DFT results

PET-MAD-S 1.6 (machine-learned potential) predicts that Ru5Pt2 [Immm] (remark: without LO-TO splitting) has a highest Γ-point phonon frequency of 208 cm⁻¹.
PET-OMAD-S (machine-learned potential) predicts that the aluminum tungsten oxide Al2WO6 [P-31m] (remark: without LO-TO splitting) has a highest Γ-point phonon frequency of 857 cm⁻¹.
PBEsol predicts that the Co-In compound CoIn2 [I4/mcm] (remark: without LO-TO splitting) has a highest Γ-point phonon frequency of 239 cm⁻¹.
PET-OMat-S (machine-learned potential) predicts that Ni2B [Pnma] (remark: without LO-TO splitting) has a highest Γ-point phonon frequency of 589 cm⁻¹.
PBEsol predicts that Ba3MnO6Sb2 [P-3m1] (remark: without LO-TO splitting) has a highest Γ-point phonon frequency of 486 cm⁻¹.
PET-OMAD-S (machine-learned potential) predicts that the Ag-Cu compound Ag7Cu3 [P4mm] (remark: without LO-TO splitting) has a highest Γ-point phonon frequency of 220 cm⁻¹.
PBEsol gives the Co-Pt-Pd-Ni compound Co4Pt3Pd2Ni [P4/mmm] (remark: without LO-TO splitting) a highest Γ-point phonon frequency of 259 cm⁻¹.
PBEsol predicts that Zr3IrNi2Zn3 [P-62m] (remark: without LO-TO splitting) has a highest Γ-point phonon frequency of 248 cm⁻¹.
PET-OMAD-S (machine-learned potential) gives the Ba-Sr-Pt-Ga compound BaSrPt2Ga2 [P-3m1] (remark: without LO-TO splitting) a highest Γ-point phonon frequency of 201 cm⁻¹.
PET-OMat-S (machine-learned potential) predicts that the magnesium copper aluminum germanide Mg3CuAl3Ge2 [P-62m] (remark: without LO-TO splitting) has a highest Γ-point phonon frequency of 316 cm⁻¹.
PET-MAD-S 1.6+D3(BJ) (machine-learned potential) predicts that the cesium magnesium tin telluride Cs2MgSnTe4 [I-42m] (remark: without LO-TO splitting) has a highest Γ-point phonon frequency of 253 cm⁻¹.
EAM (force field) gives Zr2TiNi [P4mm] (remark: doubtful: it relaxed to a cell whose proportions differ from the given one's by over 8%; without LO-TO splitting) a highest Γ-point phonon frequency of 249 cm⁻¹.